Simulation summary

Compound, Case, Method, Remark, ⁷¹Ga NMR quadrupolar coupling parameter C_Q [MHz], Asymmetry parameter of the nuclear quadrupole interaction
a-InGaO (In:Ga = 1:5), "Ga atom (bonded to 5 O; 2.71 Å from the defect) at interstitial H (charge -1; as a hydroxyl; nearest metals Ga at 2.6 Å, Ga at 2.6 Å, Ga at 2.7 Å, Ga at 2.8 Å and Ga at 3.0 Å)", r2SCAN meta-GGA, "such values missed their lab check; a learned potential made the glass; metals trap two of the electrons, and in HSE06 such forms are almost never as stable as charge +1; includes a lasting rearrangement of the glass", -15.4, 0.56